formula  symmetry  system  functional  remark  result
the reaction Mo(CH2CHCH2)Cp(CO)2* → Mo(cyclo[CCHCHCHCH])(CH2CHCH2)(CO)2* + H* on Mo(321) precovered with 10.8 O per nm²  -  1.67 nm² cell  rev-vdW-DF2  this method missed its lab check on clean surfaces' barriers; the barrier may be far too high, as the path may not begin at the reactant's lowest pose; the clean surface was searched harder than the layer; it binds differently on the clean surface  transition-state energy relative to that on the clean surface, both referenced to the gas phase 4.81 eV
Ni3Al  Pm-3m  L12 structure, in tension along [110], other stresses relaxed  DFT-PBEsol  -  interatomic distance of the most elongated Ni-Al neighbor pair at 10% strain in tension 2.740 Å
Rh(430)  Fm-3m  stepped surface with (110) terraces, unreconstructed  DFT-PBEsol  not checked against measurements  surface formation energy 2.98 J m⁻²
ZrSi₂  Cmcm  He bound to the Si vacancy, minimum-energy site among the crystallographically distinct Si positions  RPBE on rescaled r2SCAN geometries  not checked against measurements  base-10 logarithm of the number of vacancies per host atom needed to bind half of the helium atoms at 100 °C -24.8; base-10 logarithm of the number of vacancies per host atom needed to bind half of the helium atoms at 400 °C -14.3; base-10 logarithm of the number of vacancies per host atom needed to bind half of the helium atoms at 800 °C -9.5
wurtzite GaN  -  Rh_{Ga}, charge +2, atom: Rh with 4 N at 1.92 to 1.95 Å, part of the defect  r2SCAN ΔSCF  such values missed their lab check, which had only other elements  initial-state component of the Rh 3d XPS chemical shift, referenced to the rhodium interstitial in the -1 charge state 6.32 eV
α-cristobalite SiO2(101) with 4.9 F per nm²  -  recoil ejection of SiF from the surface, kick 25° from the outward normal at a random open azimuth to the group SiF as a whole, which has 3 Si-O bonds to the surface and whose Si lies 1.45 Å below the highest atom, 1.63 nm² cell at 0 K  r2SCAN molecular dynamics  not checked against measurements; the threshold for a recoil of one of its atoms alone could be quite different  minimum recoil kinetic energy needed to escape the surface 22.5 eV; minimum recoil energy for ejection over the removal energy at frozen geometry 1.40
an extra N atom in amorphous TiN  -  in one cell, at the highest saddle of the easiest endless path, with nearby atoms N 1.72, Ti 1.92, Ti 2.04, Ti 2.14 Å away, without zero-point energy  RPBE on rescaled r2SCAN geometries  not checked against measurements; a most stable site has a host atom moved to another place, and a lower one may have been missed; exchange with the host's own atoms wasn't searched, and may be easier; for H in metallic glasses such barriers are mostly above the measured ones; a learned potential made the glass  activation energy for diffusion 3.09 eV
interstitially incorporated O close to where an amorphous Al₂O₃ film meets a single layer of MoS₂  -  depth 2.1 Å in a-Al₂O₃ from interface 1, q = +2: 1 Al and 1 O neighbours, q = -2: 2 Al and 1 H neighbours  TASK  one site in one model; a metastable level in HSE06; the glass itself may hold the carrier; includes a wider rearrangement of the stack; not converged with the cell's size; an unsure charge correction; its depth differs with its charge; the same calculation in HSE06 missed its lab check  trap level Et(+2/+1) measured from EV of the MoS₂ monolayer 0.62 eV